DFT results

| Formula | Symmetry | System | Theory | Result |
|---|---|---|---|---|
| CrV2MoN4 | P-3m1 | +1% biaxial strain in the (0001) plane | r²SCAN | cell length a 2.783 Å; lattice constant c 10.65 Å; ρ_calc 7.113 g/cc; average nearest-neighbor distance ⟨dNN⟩ 2.072 Å; shortest V–neighbor distance in the first coordination shell 2.058 Å; d_max from V to its first coordination shell 2.059 Å |
| Co6BGa2 | P-62m, #189 | ferromagnetically ordered | PBEsol | cell length a 6.404 Å; lattice constant c 2.676 Å; ρ_calc 8.803 g/cc; average nearest-neighbor distance ⟨dNN⟩ 2.237 Å |